low quartz (O2Si), pair made of C replacing O and F replacing O by DFT-r2SCAN (remark: C_O–F_O(-1) has rearranged away from the named sites) → binding energy (positive if they attract) (C_O(0) + F_O(-1) → C_O–F_O(-1)) 4.91 eV
2H-Se2W, pair made of P replacing Se and a vacancy on the W sublattice by DFT-HSE06 (remark: P_Se–v_W(0) can rearrange into a lower defect; P_Se–v_W can rearrange into a lower defect) → binding energy (positive if they attract) (P_Se(0) + v_W(0) → P_Se–v_W(0)) 0.84 eV
hexagonal La2O3 (P-3m1, No. 164), pair made of Si replacing La and Zr replacing La by DFT-HSE06 (remark: the host may rearrange around Si_La–Zr_La(0); a level of Zr_La(0) may be missing) → binding energy (positive if they attract) (between neutral defects) 0.94 eV
wurtzite AlN (P6_3mc, No. 186), pair made of Ca replacing Al and Li replacing Al by PBE0 → binding energy (positive if they attract) (Ca_Al(0) + Li_Al(0) → Ca_Al–Li_Al(0)) 1.18 eV, binding energy (positive if they attract) (Ca_Al(-1) + Li_Al(-1) → Ca_Al–Li_Al(-2)) -0.02 eV, binding energy (positive if they attract) (Ca_Al(-1) + Li_Al(-2) → Ca_Al–Li_Al(-3)) -0.86 eV
CaF2 (calcium fluoride) (Fm-3m, No. 225), pair made of Y replacing Ca and the F self-interstitial by DFT-HSE06 (remark: the host may rearrange around Y_Ca–F_i(-2); the host may rearrange around Y_Ca(-1)) → binding energy (positive if they attract) (Y_Ca(-1) + F_i(-1) → Y_Ca–F_i(-2)) -0.16 eV
zinc-blende AlAs (F-43m, No. 216), pair made of Be replacing Al and Te replacing As by DFT-HSE06 → binding energy (positive if they attract) (Fermi level at the valence band's top) 0.63 eV, binding energy (positive if they attract) (Fermi level at mid-gap) 0.63 eV, binding energy (positive if they attract) (Fermi level at the conduction band's bottom) 0.63 eV, binding energy (positive if they attract) (between neutral defects) 2.72 eV
m-HfO2, pair made of C replacing O and a vacancy on the O sublattice by DFT-HSE06 (remark: C_O–v_O(+8) may not be converged; the host may rearrange around C_O(+6); C_O(+6) may not be converged) → binding energy (positive if they attract) (C_O(+6) + v_O(+2) → C_O–v_O(+8)) -2.37 eV
4H-CSi, pair made of S replacing C and S replacing C by DFT-HSE06 → binding energy (positive if they attract) (Fermi level at the conduction band's bottom) 0.09 eV, binding energy (positive if they attract) (between neutral defects) 0.09 eV
ordered Hf0.5Zr0.5O2 (Pc, No. 7), pair made of La replacing Hf and Sr replacing Hf, ordered mixed crystal by PBE0 (remark: the host may rearrange around La_Hf–Sr_Hf(-1)) → binding energy (positive if they attract) (La_Hf(-1) + Sr_Hf(0) → La_Hf–Sr_Hf(-1)) -0.03 eV
diamond cubic Si, pair made of substitutional Ga and a Li interstitial by DFT-HSE06 → binding energy (positive if they attract) (Fermi level at the valence band's top) 0.58 eV, binding energy (positive if they attract) (Fermi level at mid-gap) 0.58 eV, binding energy (positive if they attract) (Fermi level at the conduction band's bottom) 0.58 eV, binding energy (positive if they attract) (between neutral defects) 1.73 eV
bixbyite O3Sc2, pair made of Mg replacing Sc and a vacancy on the Sc sublattice by PBE0 → binding energy (positive if they attract) (Mg_Sc(-1) + v_Sc(0) → Mg_Sc–v_Sc(-1)) 0.32 eV
α-Al2O3 (R-3c), interstitial H next to interstitial H by PBE0 → binding energy (positive if they attract) (H_i(+1) + H_i(+1) → H_i–H_i(+2)) 0.31 eV, binding energy (positive if they attract) (H_i(-1) + H_i(+1) → H_i–H_i(0)) 3.05 eV, binding energy (positive if they attract) (H_i(-1) + H_i(-1) → H_i–H_i(-2)) -0.25 eV
wurtzite BeO, pair made of F replacing O and F replacing O by PBE0 (remark: F_O–F_O(-3) may not be converged) → binding energy (positive if they attract) (F_O(-2) + F_O(-1) → F_O–F_O(-3)) 1.49 eV
InGaZnO4 (indium gallium zinc oxide) (P2/m, No. 10), pair made of Li replacing Zn and Sn replacing Ga, ordered mixed crystal by PBE0 → binding energy (positive if they attract) (Li_Zn(+1) + Sn_Ga(+1) → Li_Zn–Sn_Ga(+2)) -0.09 eV, binding energy (positive if they attract) (Li_Zn(0) + Sn_Ga(+1) → Li_Zn–Sn_Ga(+1)) 0.08 eV, binding energy (positive if they attract) (Li_Zn(-1) + Sn_Ga(+1) → Li_Zn–Sn_Ga(0)) 0.49 eV
beta-Ga2O3, pair made of Hf replacing Ga and Zr replacing Ga by DFT-HSE06 → binding energy (positive if they attract) (Fermi level at the host's own trapped hole's level) -0.28 eV, binding energy (positive if they attract) (Fermi level at mid-gap) -0.28 eV, binding energy (positive if they attract) (Fermi level at the conduction band's bottom) -0.28 eV, binding energy (positive if they attract) (between neutral defects) -0.28 eV
BN (F-43m), Be on B's site next to a vacancy of N by PBE0 (remark: v_N can rearrange into a lower defect) → binding energy (positive if they attract) (Be_B(-1) + v_N(+3) → Be_B–v_N(+2)) 2.52 eV, binding energy (positive if they attract) (Be_B(-1) + v_N(+2) → Be_B–v_N(+1)) 1.98 eV, binding energy (positive if they attract) (Be_B(-1) + v_N(+1) → Be_B–v_N(0)) 1.44 eV, binding energy (positive if they attract) (Be_B(-1) + v_N(0) → Be_B–v_N(-1)) 0.90 eV